| compound | space group | case | method | remark | result |
|---|---|---|---|---|---|
| SiC | - | Si-vacancy-assisted migration of Si-site P, 3C, neutral charge state, unpaired electrons: 1 | DFT-HSE06 | this method missed its lab check | energy barrier for migration in three dimensions 5.07 eV |
| HfSiO4 | No. 141 | O-vacancy-assisted migration of O-site Cl, zircon-type, 3+ charge state | DFT-HSE06 | - | 3D migration energy barrier Em 3.37 eV; highest transition state energy for dopant hopping 3.28 eV |